r²SCAN+rVV10 gives orthorhombic ErSeI (space group #59) a mean atomic volume of 34.1 A^3/atom.
r2SCAN meta-GGA predicts that hexagonal TbPdP (space group #194) has a mean atomic volume of 18.9 A^3/atom.